Calculated properties

Within HSE06, a tin–vacancy defect pair (Sn$_\text{Ga}$–V$_\text{As}$) in zinc-blende gallium(III) arsenide (F$\bar{4}$3m) (total magnetic moment 0 μB for q = +2 and 1 μB for q = +1) (remark: one charge is never the lowest (negative U)) is found to have a mass-weighted displacement ΔQ between the charge states (+2/+1) of 5.31 amu^½ Å and a largest displacement of an atom between the charge states (+2/+1) of 0.57 Å.

A phosphorus–vacancy defect pair (P$_\text{N}$–V$_\text{N}$) in wurtzite gallium(III) nitride (P6$_{3}$mc) (total magnetization (μB): 0 for q = +1, 1 for q = 0, metastable minimum for q = +1) was studied in DD-r²SCAN, where its mass-weighted displacement ΔQ between the charge states (+1/0) equals 3.06 amu^½ Å and its largest displacement of an atom between the charge states (+1/0) equals 0.20 Å.

Within HSE06+D3(BJ), S on O's site near the interface of amorphous HfO2 on monolayer MoS2 (6.0 Å into the amorphous HfO2 from interface 1, at a site bonded to 3 Hf) (remark: one site in one model; a metastable level; this method missed its lab check; includes rebonding) is found to have a mass-weighted displacement ΔQ between the charge states (+2/+1) of 16.3 amu^½ Å.

Within r²SCAN, palladium incorporated on the zirconium sublattice (Pd$_\text{Zr}$) in baddeleyite (zirconium dioxide) (total magnetic moment 1 μB for q = -3 and 0 μB for q = -4) (remark: it has rearranged away from the named sites) is found to have a mass-weighted displacement ΔQ between the charge states (-3/-4) of 12.94 amu^½ Å and a largest displacement of an atom between the charge states (-3/-4) of 1.12 Å.

Within HISS, a boron–copper defect pair (B$_\text{Si}$–Cu$_\text{i}$) in α-quartz silicon dioxide (P3$_{2}$21) (total magnetic moment 0 μB for q = 0 and 1 μB for q = -1) (remark: one charge is never the lowest (negative U)) is found to have a mass-weighted displacement ΔQ between the charge states (0/-1) of 5.17 amu^½ Å and a largest displacement of an atom between the charge states (0/-1) of 0.52 Å.

Be on Si's site next to Mg on Si's site in 4H-SiC (P63mc) (on the hexagonal site of Si and the hexagonal site of Si, net spin 2 μB at charge 0 and 1 μB at charge -1, in a metastable form at charge -1) was studied in DD-r²SCAN (remark: the spin is unsure), where its mass-weighted displacement ΔQ between the charge states (0/-1) equals 0.77 amu^½ Å and its largest displacement of an atom between the charge states (0/-1) equals 0.08 Å.

Fluorine incorporated on the oxygen sublattice (F$_\text{O}$) in wurtzite beryllia (P6$_{3}$mc) (total magnetization (μB): 1 for q = -2, 0 for q = -3, metastable minimum for q = -2) was studied in DD-r²SCAN (remark: it has rearranged away from the named sites; one charge is never the lowest (negative U)), where its mass-weighted displacement ΔQ between the charge states (-2/-3) equals 4.68 amu^½ Å and its largest displacement of an atom between the charge states (-2/-3) equals 0.86 Å.

An indium–indium defect pair (In$_\text{Si}$–In$_\text{Si}$) in diamond cubic silicon (Fd$\bar{3}$m) (total magnetic moment 0 μB for q = 0 and 1 μB for q = -1) was studied in r²SCAN, where its mass-weighted displacement ΔQ between the charge states (0/-1) equals 1.82 amu^½ Å and its largest displacement of an atom between the charge states (0/-1) equals 0.10 Å.

Within HSE06, Ti on Ga's site next to a vacancy of O in beta-Ga2O3 (C2/m) (on the Ga site with 6 O neighbours at a mean 2.00 Å and the O site with 4 Ga neighbours at a mean 2.01 Å, net spin 0 μB at charge +3 and 1 μB at charge +2) (remark: one charge is never the lowest (negative U); the pair isn't bound at some charges) is found to have a mass-weighted displacement ΔQ between the charge states (+3/+2) of 1.66 amu^½ Å and a largest displacement of an atom between the charge states (+3/+2) of 0.13 Å.

Within HSE06, a silicon vacancy close to the Si(001)/HfSiO$_{4}$ interface (at a depth of 1.8 Å in the Si from interface 1, between its upper (001) surface and HfSiO$_{4}$, site bound to 4 Si) (remark: one site in one model; the defect moves or rebonds away from this site; includes a wider rearrangement of the stack; not converged with the cell's size; this method missed its lab check; includes rebonding) is found to have a mass-weighted displacement ΔQ between the charge states (0/-2) of 20.1 amu^½ Å.

Chromium incorporated on the hafnium sublattice (Cr$_\text{Hf}$) in ordered Hf$_{0.5}$Zr$_{0.5}$O$_{2}$ (Pc) (total magnetic moment 2 μB for q = 0 and 3 μB for q = -1) was studied in HSE06, where its mass-weighted displacement ΔQ between the charge states (0/-1) equals 2.49 amu^½ Å and its largest displacement of an atom between the charge states (0/-1) equals 0.24 Å.

Within HSE06, P on Ge's site next to a vacancy of Ge in diamond-cubic Ge (Fd-3m) (net spin 1 μB at charge 0 and 0 μB at charge -1) (remark: the spin is unsure; depends on the cell's size) is found to have a mass-weighted displacement ΔQ between the charge states (0/-1) of 2.85 amu^½ Å and a largest displacement of an atom between the charge states (0/-1) of 0.23 Å.

O interstitial near the amorphous HfO$_{2}$/amorphous Al$_{2}$O$_{3}$ interface (within amorphous Al$_{2}$O$_{3}$, 5.1 Å off interface 2, attached to 2 O in charge state q = +2, to 3 Al in charge state q = -2) was studied in HSE06 (remark: one site in one model; a metastable level; the defect moves or rebonds away from this site; this method missed its lab check; includes rebonding), where its mass-weighted displacement ΔQ between the charge states (0/-1) equals 6.8 amu^½ Å.

Within HISS, cobalt incorporated on the aluminum sublattice (Co$_\text{Al}$) in corundum (aluminum oxide) (total magnetic moment 3 μB for q = -1 and 2 μB for q = -2) is found to have a mass-weighted displacement ΔQ between the charge states (-1/-2) of 1.08 amu^½ Å and a largest displacement of an atom between the charge states (-1/-2) of 0.07 Å.

Within HSE06, chromium incorporated on the aluminum sublattice (Cr$_\text{Al}$) in w-aluminum nitride (total magnetic moment 4 μB for q = -1 and 5 μB for q = -2) is found to have a mass-weighted displacement ΔQ between the charge states (-1/-2) of 1.56 amu^½ Å and a largest displacement of an atom between the charge states (-1/-2) of 0.22 Å.

Within r²SCAN, Mn on B's site in BN (F-43m) (net spin 4 μB at charge 0 and 5 μB at charge -1) is found to have a mass-weighted displacement ΔQ between the charge states (0/-1) of 0.61 amu^½ Å and a largest displacement of an atom between the charge states (0/-1) of 0.06 Å.

Within HISS, an aluminum–fluorine defect pair (Al$_\text{Ga}$–F$_\text{i}$) in InGaZnO$_{4}$ (IGZO) (P2/m) (ordered cations, spin moment of 1 μB in the 0 charge state and 0 μB in the -1 charge state) is found to have a mass-weighted displacement ΔQ between the charge states (0/-1) of 4.47 amu^½ Å and a largest displacement of an atom between the charge states (0/-1) of 0.40 Å.

Vanadium incorporated on the yttrium sublattice in cubic yttria (Ia$\bar{3}$) (Y site in a shell of 6 O, mean radius 2.28 Å, charge states +3 and +2 with net moments of 1 μB and 0 μB respectively) was studied in HSE06, where its mass-weighted displacement ΔQ between the charge states (+3/+2) equals 3.06 amu^½ Å and its largest displacement of an atom between the charge states (+3/+2) equals 0.24 Å.

Within DD-r²SCAN, gallium incorporated on the titanium sublattice (Ga$_\text{Ti}$) in rutile titania (P4$_{2}$/mnm) (total magnetic moment 1 μB for q = 0 and 0 μB for q = -1) (remark: depends on the cell's size) is found to have a mass-weighted displacement ΔQ between the charge states (0/-1) of 3.54 amu^½ Å and a largest displacement of an atom between the charge states (0/-1) of 0.27 Å.

A vacancy of C next to interstitial H in C (Fd-3m) (net spin 0 μB at charge +1 and 1 μB at charge 0) was studied in HSE06 (remark: may be a broken-symmetry spin state), where its mass-weighted displacement ΔQ between the charge states (+1/0) equals 0.36 amu^½ Å and its largest displacement of an atom between the charge states (+1/0) equals 0.05 Å.

A barium–tantalum defect pair (Ba$_\text{Hf}$–Ta$_\text{Hf}$) in m-hafnia (total magnetic moment 1 μB for q = -2 and 2 μB for q = -3) was studied in HSE06 (remark: the spin is unsure; the pair isn't bound at some charges), where its mass-weighted displacement ΔQ between the charge states (-2/-3) equals 1.82 amu^½ Å and its largest displacement of an atom between the charge states (-2/-3) equals 0.09 Å.

Within HSE06, interstitial C near the interface of nitrided SiO2 on 4H-SiC(11-20) (5.3 Å into the amorphous SiO2 from interface 2, bonded to 1 O + 1 Si at charge +2, bonded to 1 O + 2 Si at charge -1) (remark: one site in one model; includes a wider rearrangement of the stack; this method missed its lab check; includes rebonding) is found to have a mass-weighted displacement ΔQ between the charge states (+2/0) of 9.8 amu^½ Å.